First-principles data

## nickel silver copper fluoride Ni<sub>2</sub>AgCu<sub>3</sub>F<sub>12</sub> (Cmmm)
PBE+U results
lattice constant a: 6.796 Å
b-axis length: 6.919 Å
length of lattice vector c: 9.510 Å

## Al4PAs2Sb (R3m)
PBEsol results
bulk elastic modulus: 69 GPa